Computed values

r2SCAN run on alpha-quartz silicon dioxide, pair made of a Ge substitutional on Si and a vacancy on the O sublattice (Ge_Si–V_O), charge +2 finished: Bader atomic charge at a single O site (distance to defect centre: 5.1 Å) = -1.62 e, Si Bader charge averaged over 3 atoms located 5.2 Å from the center of the defect = 3.24 e